First-principles data

[PET-OMat-S (machine-learned potential)] trigonal Ge11Si (P3m1), neutral Si_Ge center (site 8 of 11), 48-atom host supercell, Si-rich regime: E_form = 0.09 eV
[GGA-PBE] trigonal NbVN2 (P3m1): formation energy = -0.81 eV/atom
[r²SCAN] hexagonal Cu12AlZnBi2 (P-6m2): electronic density of states near the Fermi level (within about 0.4 eV) = 0.302 states/eV per atom, enthalpy of mixing ΔH_mix from the P-6m2 end members Cu6AlBi and Cu6ZnBi = -0.308 meV/atom
[PET-OMat-S (machine-learned potential)] cubic barium zirconate, Rb_Ba center, sublattice concentration 1/8: energy of substitution = 3.62 eV